1. trigonal Au1 Cu7 Sn8 (#164), neutral Cu monovacancy (V_Cu) (site 2 of 4), 48-atom simulation cell: r2SCAN density of states within about 0.4 eV of the Fermi level 0.322 states/eV per atom
2. MnPt4Pd3 (C2/m): PBEsol density of states within about 0.4 eV of the Fermi level 1.182 states/eV per atom, spin polarisation near the Fermi level 18.21 %, largest spin moment on one atom 3.683 μB
3. hexagonal C1 Cr1 Ti1 (#189), C-site P (P_C) (9-fold site), 1-in-9 replacement: PBEsol density of states within about 0.4 eV of the Fermi level 0.739 states/eV per atom, spin polarisation near the Fermi level -19.06 %, net spin moment of the cell 6.897 μB, largest spin moment on one atom 0.790 μB
4. monoclinic ordered Zr0.5Ti0.5Se2 (#10): vdW-DF2 density of states within about 0.4 eV of the Fermi level 0.312 states/eV per atom